Computed values

We ran DFT (LDA) on VS2H (R3m) and found that its hole mass (harmonic mean over directions) is 2.208 m_e, its shear modulus (Hill average) is 42.47 GPa, its Young's modulus (Hill average) is 103.4 GPa, its elastic constant C11 is 249.6 GPa and its elastic constant C12 is 74.21 GPa.